1. β-PdCl2 (R-3, No. 148): r2SCAN+rVV10 ab-plane hole mass 12 m0, c-axis hole effective mass 7.1 m0
2. orthorhombic ordered Cs0.5Li0.5PrS2 (Cmcm, No. 63): r2SCAN+rVV10 c-axis hole effective mass 0.91 m0, hole effective mass along the a axis 2.4 m0, effective hole mass parallel to b 5.1 m0
3. triclinic Cl6 I1 Se6 W1 (P-1, No. 2): r2SCAN+U+rVV10 hole effective mass at 19° from the c* axis 1.6 m0, effective mass of holes in a direction inclined at 20° to [110] 2.4 m0, effective mass of holes in a direction inclined at 8° to [1−10] 9.1 m0
4. monoclinic Li1 Na2 Np1 S4 (P2/m, No. 10): r2SCAN effective hole mass parallel to b 2.3 m0